Calculations on the gas-phase dissociative electron attachment e⁻ + SiH3(OSiMe3) → SiH2(OSiMe3) + H⁻ with r²SCAN-D4//ωB97X-D3(BJ) (remark: not checked against measurements) yield a thermochemical threshold Eth(0 K) of 3.06 eV. With ωB97M-V//ωB97X-D3(BJ), we obtain for the ionizing collision of an electron with a free GeCl2Br molecule producing GeCl2 + Br⁺ + 2e (remark: not checked against measurements) a thermochemical threshold Eth(0 K) of 12.97 eV. With ωB97M-V//ωB97X-D3(BJ), we obtain for the gas-phase dissociative electron attachment e⁻ + SnCl3(OtBu) → SnCl3 + OtBu⁻ (remark: not checked against measurements) a thermochemical threshold Eth(0 K) of 1.41 eV. With PBE0-D3(BJ)//ωB97X-D3(BJ), we obtain for the gas-phase dissociative ionization e⁻ + SiMe3F → SiMe2F⁺ + CH3 + 2 e⁻ (remark: not checked against measurements) a thermochemical threshold Eth(0 K) of 10.70 eV. With PBE0-D3(BJ)//ωB97X-D3(BJ), we obtain for the gas-phase dissociative electron attachment e⁻ + Ti(OEt) → Ti + OEt⁻ (remark: not checked against measurements; a ground state's spin is unsure) a thermochemical threshold Eth(0 K) of 2.64 eV. With CCSD(T)//ωB97X-D3(BJ), we obtain for the gas-phase dissociative electron attachment e⁻ + GeH(OH)3 → Ge(OH)3⁻ + H (remark: not checked against measurements) a thermochemical threshold Eth(0 K) of 1.08 eV. With CCSD(T)//ωB97X-D3(BJ), we obtain for the gas-phase dissociative ionization e⁻ + SiH3(CH2tBu) → SiH2(CH2tBu) + H⁺ + 2 e⁻ (remark: not checked against measurements) a thermochemical threshold Eth(0 K) of 17.52 eV. Calculations on the gas-phase DI channel e⁻ + InH(OH) → 2e⁻ + In(OH)⁺ + H with B2GP-PLYP-D3(BJ)//ωB97X-D3(BJ) (remark: not checked against measurements) yield a thermochemical threshold Eth(0 K) of 9.88 eV. With ωB97M-V//ωB97X-D3(BJ), we obtain for the formation of the WOCl3(C2H4)⁺/Cl⁻ ion pair in electron collisions with free WOCl4(C2H4) molecules (remark: not checked against measurements) a thermochemical threshold Eth(0 K) of 7.05 eV. With PBE0-D3(BJ)//ωB97X-D3(BJ), we obtain for the gas-phase dissociative ionization e⁻ + SiF4(NMe3) → SiF4 + NMe3⁺ + 2 e⁻ (remark: not checked against measurements) a thermochemical threshold Eth(0 K) of 8.04 eV. With CCSD(T)//ωB97X-D3(BJ), we obtain for the ionizing collision of an electron with a free AsFBr2 molecule producing AsFBr + Br⁺ + 2e (remark: not checked against measurements) a thermochemical threshold Eth(0 K) of 14.32 eV. Calculations on the gas-phase ion-pair formation e⁻ + SiCl3(OMe) → SiCl2(OMe)⁺ + Cl⁻ + e⁻ with r²SCAN-D4//ωB97X-D3(BJ) (remark: not checked against measurements) yield a thermochemical threshold Eth(0 K) of 8.49 eV. Calculations on the gas-phase dissociative electron attachment e⁻ + SiMe2(SMe) → SiMe2 + SMe⁻ with CCSD(T)//ωB97X-D3(BJ) (remark: not checked against measurements) yield a thermochemical threshold Eth(0 K) of 0.86 eV. With r²SCAN-D4//ωB97X-D3(BJ), we obtain for the gas-phase ion-pair formation e⁻ + Si(OEt)2 → Si(OEt)⁺ + OEt⁻ + e⁻ (remark: not checked against measurements) a thermochemical threshold Eth(0 K) of 9.24 eV. With r²SCAN-D4//ωB97X-D3(BJ), we obtain for the gas-phase dissociative ionization e⁻ + IrCp(PH3) → Ir(PH3) + Cp⁺ + 2 e⁻ (remark: not checked against measurements) a thermochemical threshold Eth(0 K) of 11.47 eV. With B2GP-PLYP-D3(BJ)//ωB97X-D3(BJ), we obtain for the ionizing collision of an electron with a free HfOF molecule producing HfO + F⁺ + 2e (remark: not checked against measurements) a thermochemical threshold Eth(0 K) of 23.15 eV.